{"compound": "clean Ti(0001)", "system": "reaction AlMe3 → AlMe2* + Me* (dissociative adsorption), 1.19 nm² supercell", "method": "r²SCAN+rVV10", "remark": "r2SCAN+rVV10's magnetism here may be an artefact", "transition-state interatomic distance of the Al–C bond broken in the reaction [Å]": 2.72, "lower bound on the magnitude of the imaginary frequency at the transition state [1/cm]": 93}